DFT results

amorphous HfO2 on amorphous InGaZn4O7, O vacancy (charge 0; 5.5 Å into the amorphous InGaZn4O7 from the interface; nearest its centre are Zn at 1.8 Å, Zn at 1.8 Å and In at 1.9 Å) in a stack
functional: PBEsol on HSE06 geometries
remark: atoms' shifts narrowly missed their lab check; one small model of the interface
mean defect-induced chemical shift of the zinc 2p binding energy (initial state, 2 atoms at 1.8 Å from the defect centre): 0.71 eV
initial-state In 3d BE with the defect minus that without it, for one atom 1.9 Å from the defect center: 0.34 eV
initial-state Zn 2p BE with the defect minus that without it, for one atom 2.8 Å from the defect center: 0.20 eV
initial-state O 1s BE with the defect minus that without it, for one atom 2.9 Å from the defect center: 0.12 eV
mean defect-induced chemical shift of the oxygen 1s binding energy (initial state, 2 atoms at 3.0 Å from the defect centre): 0.06 eV
initial-state O 1s BE with the defect minus that without it, for one atom 3.2 Å from the defect center: 0.03 eV